| crystal | space group | theory | energy offset between the first and second valence bands [eV] |
|---|---|---|---|
| triclinic TlRbS4 | P1 | r2SCAN+rVV10 | 0.20 |
| Ti2ON2 | P1 | r2SCAN meta-GGA | 0.05 |
| monoclinic HfPbNa2Cl8 | P2/m | r2SCAN+rVV10 | 0.79 |
| trigonal Ga6Ba5F2 | P-3c1 | r2SCAN meta-GGA | 0.08 |
| orthorhombic InNdBa2S5 | Cmc21 | r2SCAN+rVV10 | 0.00 |
| monoclinic Ag2PS3 | P21/c | r2SCAN meta-GGA | 0.00 |
| orthorhombic Ga4PbCaO8 | Imm2 | r2SCAN meta-GGA | 0.15 |
| Rb2PdI4 | P4/mmm | r2SCAN+rVV10 | 0.25 |
| Zn5Te4Se | P3m1 | r2SCAN+rVV10 | 0.00 |
| trigonal SnHg3Te2F6 | P-3m1 | r2SCAN+rVV10 | 0.00 |
| tetragonal AgLa5Te8 | I-4 | r2SCAN+rVV10 | 0.00 |
| triclinic C11H11BrO2S | P-1 | r2SCAN+rVV10 | 0.03 |